Relaxed structures from a DFT study of the aqueous cleavage of the Si-F bond of Si(OH)3-F by OH⁻; 6 further explicit waters

They can include metastable forms and fragments. Learned potentials proposed many of the starting structures.

The reactants' complex (1 F, 16 H, 10 O and 1 Si atoms, charge -1, singlet), relaxed in B3LYP-D4 in a continuum of water:
28
pbc="F F F"
O 2.191 1.603 0.434
Si 0.584 1.732 0.139
O 0.049 0.937 -1.123
O -0.216 1.373 1.534
F 0.408 3.338 -0.071
O -2.514 0.504 -1.517
O 1.199 1.213 -3.521
O 0.833 -0.979 2.802
O -0.979 -2.309 1.15
O 2.734 -1.061 0.757
O 0.641 -1.648 -1.024
O -2.549 0.031 1.132
H -1.621 -1.567 1.158
H 0.397 -0.681 -1.138
H -1.11 0.953 1.44
H -2.929 1.325 -1.821
H 0.614 -2.042 -1.908
H -2.716 0.221 0.17
H 2.174 -1.125 1.566
H 0.787 1.117 -2.617
H -0.454 -2.166 0.33
H 0.55 -0.081 2.533
H 2.511 0.67 0.54
H 0.195 -1.555 2.317
H 1.988 0.652 -3.49
H 2.144 -1.401 0.049
H -3.374 0.227 1.601
H -1.536 0.719 -1.42

The products' complex (1 F, 16 H, 10 O and 1 Si atoms, charge -1, singlet), relaxed in B3LYP-D4 in a continuum of water:
28
pbc="F F F"
O 0.662 1.18 2.122
Si 1.546 -0.115 1.69
O 0.58 -1.311 1.11
O 2.729 0.204 0.615
F -0.68 2.487 0.419
O -2.925 1.496 1.247
O 2.038 0.139 -1.973
O -0.346 1.517 -1.924
O 2.379 -0.624 3.014
O -2.019 -1.06 0.736
O -1.533 -0.993 -1.998
O 0.875 -2.336 -1.412
H 0.142 1.697 1.429
H -0.414 -1.169 1.054
H 2.495 0.215 -0.355
H -3.002 1.705 2.19
H 1.711 -0.786 -1.961
H 1.216 0.685 -2.014
H -0.486 1.938 -1.022
H -0.542 2.203 -2.579
H 1.879 -0.797 3.825
H -1.962 -1.046 -0.251
H -2.377 -0.171 0.976
H -2.084 1.943 0.948
H -0.74 -1.565 -1.928
H -1.164 -0.08 -2.038
H 1.178 -3.254 -1.467
H 0.847 -2.105 -0.452

An intermediate (1 F, 16 H, 10 O and 1 Si atoms, charge -1, singlet), relaxed in B3LYP-D4 in a continuum of water:
28
pbc="F F F"
O 3.452 1.723 0.147
Si 1.854 1.256 -0.118
O 1.113 1.335 -1.643
O 0.922 0.811 1.21
F 1.331 2.887 0.125
O -1.675 1.671 1.362
O -2.023 -1.137 -1.285
O -1.638 1.616 -1.448
O 0.128 -1.836 1.743
O 2.385 -0.39 -0.493
O 0.534 -2.219 -1.003
O -2.536 -1.013 1.375
H -0.828 -1.611 1.759
H 1.245 0.531 -2.166
H 0.796 -0.151 1.369
H -0.712 1.443 1.358
H -1.113 -1.512 -1.264
H -2.46 -1.123 0.388
H 3.026 -0.75 0.134
H -1.898 -0.167 -1.429
H 0.265 -2.184 0.836
H -0.661 1.592 -1.574
H 3.533 2.652 0.406
H -1.741 1.739 -0.475
H 0.888 -2.939 -1.544
H 1.276 -1.558 -0.887
H -3.351 -1.467 1.637
H -2.11 0.801 1.482

An intermediate (1 F, 16 H, 10 O and 1 Si atoms, charge -1, singlet), relaxed in B3LYP-D4 in a continuum of water:
28
pbc="F F F"
O 0.546 -0.905 -0.349
Si -0.621 -0.994 0.751
O -0.237 -1.253 2.364
O -2.187 -0.495 0.36
F -1.049 -2.649 0.516
O 1.174 -2.996 -1.816
O -3.277 1.767 -0.727
O -0.405 0.912 1.281
O 0.664 0.816 -2.298
O -0.652 2.642 -0.754
O 2.974 -0.357 0.437
O 2.047 1.393 2.274
H 0.897 -2.227 -1.227
H -0.255 -2.192 2.6
H -2.739 -1.236 0.072
H 0.634 -3.741 -1.514
H -2.915 0.931 -0.341
H -3.659 1.506 -1.579
H -0.486 1.571 0.532
H 0.48 1.097 1.703
H 0.153 0.454 -3.036
H 0.591 0.127 -1.558
H -1.614 2.469 -0.88
H -0.202 2.068 -1.424
H 3.411 0.081 -0.308
H 2.04 -0.576 0.109
H 2.508 0.767 1.652
H 2.18 1.019 3.158
